HfZrO4 (space group Pc), W on Hf's site, polar orthorhombic phase, Hf and Zr in alternate (001) planes, charge -1, spin 3/2, about C1 symmetry, nucleus: O with 2 Zr at 2.11 to 2.24 Å, 1 W at 2.21 Å and 1 Hf at 2.24 Å, 2.21 Å from the atom with the most spin
functional: PBEsol on HSE06 geometries
a_iso(¹⁷O): -2.94 MHz
¹⁷O anisotropic HFCC A_aniso (A∥ = A_iso + 2A_aniso): 1.43 MHz
CQ(¹⁷O): -1.83 MHz
net spin within the atom's Voronoi cell: 0.078 electrons

baddeleyite-type HfO₂, copper–magnesium complex (Cuᵢ–Mg_{Hf}), spin-1/2 center with charge +2 and roughly C1 symmetry
functional: r2SCAN on HSE06 geometries
net unpaired spin on all copper atoms combined: 0.00 electrons
net unpaired spin on all hafnium atoms combined: -0.04 electrons
net unpaired spin on all magnesium atoms combined: 0.00 electrons
net unpaired spin on all oxygen atoms combined: 1.03 electrons

InAl₃P₄ (space group P4̄3m, No. 215), tungsten replacing aluminum (W_{Al}), ordered alloy
functional: DFT (r2SCAN)
d_min(W–P), q = +2: 2.35 Å
W off-site displacement, q = +2: 0.01 Å
d_min(W–P), q = +1: 2.38 Å
W off-site displacement, q = +1: 0.01 Å

uncovered, distorted (100) face of TaN in its cubic phase, surface Ta atom (bonded to 5 N, and to C of the adsorbate; 0.6 Å below the adsorbate-free surface's top heavy atom; one of 2 alike) beside intact adsorbed thiophene, θ = 0.65 nm⁻²
functional: r2SCAN ΔSCF on r2SCAN+rVV10 geometries
remark: its lab check passed, but had no case like this; the thin slab distorts; the surface is metastable, as it has a lower form; the slab is probably too thin, so it may be 0.4 eV off; its calibration, in a metal, may not carry over
Ta 4f7/2 binding energy (referenced to the Fermi level, calibrated to one measured line): 23.88 eV

β-Ga2O3 (space group C2/m), As on Ga's site, on the Ga site with 4 O neighbours at a mean 1.84 Å, net spin 0 μB at charge +2 and 1 μB at charge +1
functional: DFT (r2SCAN)
remark: one charge is never the lowest (negative U); the host also self-traps holes; such barriers missed their lab check, and real ones can be far lower
classical hole-capture energy barrier from the crossing of the configuration-coordinate curves, initial charge +1: 0.08 eV

gas-phase reaction InMeCl2 → InMeCl + Cl
functional: a collision-limit estimate on r2SCAN-D4//PBE0-D3(BJ)
remark: not checked against measurements
upper limit of log10 k∞ (k∞ in s⁻¹) at 200 °C: -24.9
upper limit of log10 k∞ (k∞ in s⁻¹) at 300 °C: -17.6
upper limit of log10 k∞ (k∞ in s⁻¹) at 400 °C: -12.5

bixbyite In₂O₃ (space group Ia3̄, No. 206), vacancy–gallium complex (Vac_{In}–Ga_{In}), most stable geometry for each charge state
functional: hybrid DFT (HSE06)
remark: a charge isn't stable at this strain; not checked against measurements
formation enthalpy change ΔHf of the defect (q = -1, EF = E_VBM) at +1.5% hydrostatic volumetric strain: 112 meV

MgAl₂O₄ glass, one Ar atom
functional: transition-state theory on rev-vdW-DF2 on r2SCAN+rVV10 geometries
remark: not checked against measurements; a learned potential made the glass; uncertain by an order of magnitude or more; a real film may be far more permeable; in some cells a lower path may be missing
decadic logarithm of the gas permeability coefficient in mol/(m s Pa), low-concentration limit, 25 °C, median of 5 model cells: -89.5
decadic logarithm of the gas permeability coefficient in mol/(m s Pa), low-concentration limit, 200 °C, median of 5 model cells: -61.6
decadic logarithm of the gas permeability coefficient in mol/(m s Pa), low-concentration limit, 400 °C, median of 5 model cells: -47.5

NbN (space group Fm-3m), under a constant hydrostatic pressure of 4 GPa, in tension along [111], other stresses relaxed, stress and strain counted from the hydrostatic state
functional: DFT (r2SCAN)
remark: in r2SCAN the structure is unstable, or nearly so, even before it's strained
transverse strain ε_[11̄0] under an applied tensile strain of 30%: -8.0 %
transverse strain ε_[11̄0] under an applied tensile strain of 32.5%: -8.3 %
transverse strain ε_[11̄0] under an applied tensile strain of 35%: -8.5 %
transverse strain ε_[11̄0] under an applied tensile strain of 37.5%: -8.6 %
transverse strain ε_[11̄0] under an applied tensile strain of 40%: -8.8 %
transverse strain ε_[11̄0] under an applied tensile strain of 42.5%: -8.9 %

gaseous TiCl3(hfac), name: trichloro(hexafluoroacetylacetonato)titanium
functional: ωB97M-V without VV10//ωB97X-D3(BJ)
remark: not checked against measurements
isotropic static electronic polarizability: 23.2 Å^3

Hf₀.₂₅Zr₀.₇₅O₂:Y (Pca2₁, 12.5% cation-site substitution, 3.12% of O sites vacant for charge balance), zero pressure, single Zr₂₁Hf₇Y₄O₆₂ SQS realization, lowest switching path found with all atoms free to move independently, 32 f.u.
functional: HSE06 on r2SCAN+rVV10 geometries
remark: not checked against measurements; a more distorted form of the stress-free polar phase is lower
ferroelectric switching barrier: 11.0 meV per formula unit

wurtzite AlN, hydrogen–titanium complex (Hᵢ–Ti_{Al}), charge +1, spin 1/2, about Cs symmetry, nucleus: N with 3 Al at 1.88 to 1.89 Å and 1 Ti at 2.07 Å, 2.07 Å from the atom with the most spin
functional: PBEsol on HSE06 geometries
remark: this charge is never the stable one
¹⁴N isotropic hyperfine coupling constant: -3.47 MHz
nitrogen-14 anisotropic hyperfine parameter (A∥ − a)/2: 1.55 MHz
¹⁴N quadrupole coupling constant e²qQ/h: 0.24 MHz
net spin within the atom's Voronoi cell: 0.035 electrons

Co(acac)2 adsorbed on Si-terminated CoSi2(111) precovered with 4.0 CH3 per nm², 1.49 nm² cell, acac: acetylacetonate
functional: rev-vdW-DF2
remark: this method missed its lab check on clean surfaces; the surface itself rearranges
adsorbate binding energy (negative = attractive): -1.58 eV

SiO2 on 4H-SiC(11-20), C atom (bonded to 1 H at 1.10 Å and 3 Si at 1.85 to 1.86 Å; bonded to the added H; 0.7 Å into the 4H-SiC from the interface) at a Si vacancy with added 2 H (charge -1; spin moment 1 μB; 2.1 Å into the 4H-SiC from the interface) in a stack
functional: r2SCAN ΔSCF on HSE06 geometries
remark: atoms' shifts narrowly missed their lab check; one small model of the interface; the mean of any spin-split line
C 1s core-level shift relative to the same atom in the defect-free structure: -0.59 eV

W_2 on clean IrO₂(110), lowest-energy isomer identified, without surface reaction
functional: DFT (PBEsol)
remark: the same calculation in r2SCAN+rVV10 missed its lab check; the thin slab distorts
E_f/atom, referenced to the bulk metal: 1.25 eV
per-atom atomization energy of the supported cluster, to free atoms and the bare surface: 7.89 eV

I/Pt(111) at 0.25 ML coverage
functional: r2SCAN+rVV10
remark: the slab's magnetism may be an artefact; the added element's arrangement is assumed
work function: 4.56 eV

a-In–Ga–Zn–O with cation ratio In:Ga:Zn = 2:3:1, Ga atom (bonded to 5 O; 3.09 Å from the defect) at an O vacancy (charge +2; the missing O was bonded to 2 In and 1 Ga; nearest metals In at 2.1 Å, In at 2.4 Å, Ga at 2.8 Å, Ga at 3.1 Å and Zn at 3.3 Å)
functional: HSE06 on r2SCAN geometries
remark: such values missed their lab check; a learned potential made the glass; includes a lasting rearrangement of the glass
⁷¹Ga quadrupolar coupling constant C_Q: 10.3 MHz

N_O substitutional defect in the Mo(110)/m-HfO₂(010)/Mo(110) heterostructure, in m-HfO₂, 4.4 Å from the outermost atomic plane of the electrode at interface 1, coordinated by 3 Hf, 9.4×10¹³ cm⁻²
functional: hybrid DFT (HSE06)
remark: one site in one model; not checked against measurements
defect formation energy at the electrode Fermi level, referenced to N₂ and O₂ molecules: 3.40 eV

Si vacancy near the interface of nitrided SiO2 on Si(110), interface 1, 8.4 Å deep in Si, site with Si coordination number 4, μe at the VBM of Si, Si as the atomic reservoir
functional: hybrid DFT (HSE06)
remark: one site in one model; not checked against measurements
formation energy (q = +2): 4.13 eV
formation energy (q = +1): 4.06 eV
formation energy (q = 0): 4.14 eV
formation energy (q = -1): 4.91 eV
formation energy (q = -2): 5.74 eV

NiSi (space group Pnma, No. 62), substrate-free layer, 1.28 nm thick, parallel to the (100) plane, 20 atomic planes, both surfaces ending in Si 0.87 Å above the adjacent Ni plane as cut, ordered Cl overlayer adsorbed on the upper surface at a coverage of 5.4 atoms nm⁻²
functional: PBEsol on rescaled r2SCAN geometries
Fermi-level DOS normalized per conductor atom: 0.402 states/(eV atom)

As_Si associated with H near the HfO₂/SiO₂/Si₀.₇₅Ge₀.₂₅(001) interface, Si₀.₇₅Ge₀.₂₅ strained to Si, 3.1 Å inside Si₀.₇₅Ge₀.₂₅ from interface 1, the top Si₀.₇₅Ge₀.₂₅ (001) surface capped by SiO₂
functional: hybrid DFT (HSE06)
remark: one site in one model; the passivant doesn't stay bonded at the defect
spin-only total magnetic moment of the supercell, charge state 0: 0.00 Bohr magnetons

β-Si₃N₄ (space group P6₃/m, No. 176), hydrogen replacing nitrogen (H_{N}), H_N on the 2c site (3-fold axis), q = -2, relaxed to H_i beside V_N, phonon–carrier scattering neglected, 1e20 cm^-3
functional: PBEsol (partly with r2SCAN force constants) + T-matrix and Boltzmann transport
remark: the same calculation in r2SCAN missed its lab check on dopants that give free carriers; this method makes the pure crystal's conductivity far too high; rough, as an atom is too loosely held to be harmonic
average mass-only phonon-defect scattering rate at 2 THz: 0.031 ns⁻¹
average mass-only phonon-defect scattering rate at 3 THz: 0.19 ns⁻¹
average mass-only phonon-defect scattering rate at 4 THz: 0.36 ns⁻¹
average mass-only phonon-defect scattering rate at 6 THz: 2.2 ns⁻¹
average mass-only phonon-defect scattering rate at 8 THz: 11 ns⁻¹
average mass-only phonon-defect scattering rate at 12 THz: 25 ns⁻¹

aqueous complex formation ([Hg(H₂O)₆]^2+ + C₅H₇O₂^- = [Hg(C₅H₇O₂)(H₂O)₃]^+ + 3 H₂O), ligand, in any protonation state: acetylacetonate
functional: LC-ωPBE-D3(BJ)/SMD//B3LYP-D4 with no outer waters
remark: the same calculation in ωB97M-V/SMD missed its lab check; the method's mean absolute error on like measurements is 10.4 log units
log K for binding at 25 °C: 23.1

one Se atom on unsupported pristine monolayer WS₂ in the 1H phase
functional: rev-vdW-DF2 on r2SCAN+rVV10 geometries
remark: barely checked against measurements
Eb (most stable site, vs. free atom, positive when bound): 1.50 eV